Q: What does CHGNet 0.3.0 (machine-learned potential) give for MnCoGe (space group Pnma) (+1.12% shear strain between [100] and [001])?
A: The elastic strain energy is 0.120 meV atom⁻¹ and the shear stress is 0.264 GPa.

Task: estimate the PET-OMat-S (machine-learned potential) result for monoclinic Pd2Cu2Sn (space group C2/m) (+2% biaxial strain in the (001) plane).
Answer: elastic strain energy 4.687 meV atom⁻¹ and average in-plane normal stress (+ tensile, − compressive) 2.460 GPa